Computed values

r2SCAN meta-GGA predicts that ordered AlP<sub>0.75</sub>Sb<sub>0.25</sub> (Amm2) has a maximum distance from P to its first-shell neighbors of 2.451 Å.
r2SCAN meta-GGA gives ordered AlP<sub>0.5</sub>As<sub>0.5</sub> (Pmc2<sub>1</sub>) (uniaxial strain ε = +1.5% along [100]) a maximum distance from P to its first-shell neighbors of 2.394 Å and a ⟨ε<sub>⊥</sub>⟩ of -0.365 %.
HSE06 hybrid DFT predicts that GaAlB<sub>2</sub>P<sub>4</sub> (Pm) ((100)-plane biaxial strain: -2.4%) has a maximum distance from P to its first-shell neighbors of 2.315 Å and an ε<sub>zz</sub> (z normal to the (100) plane) of 1.092 %.
HSE06+D3 predicts that thiophosphoryl fluoride (PSF<sub>3</sub>) (Pmn2<sub>1</sub>) (at 1.5 GPa) has a maximum distance from P to its first-shell neighbors of 1.536 Å.